Calculated properties

Crystal & Symmetry & Case & Functional & Theoretical smallest direct gap [eV] \\
\hline
BaAl₂ZrO₆ & P2₁/c & (001) biaxial strain, ε_∥ = +2.4%, ε_⊥ = 0 & HSE06@PBE & 5.644 \\
LaAuOS & Cmme & - & GW (G₀W₀@HSE06) & 1.614 \\